## rhombohedral RbInMo2O8 (rubidium indium molybdate) (R-3)
HSE06 results
theoretical minimum direct band gap: 5.45 eV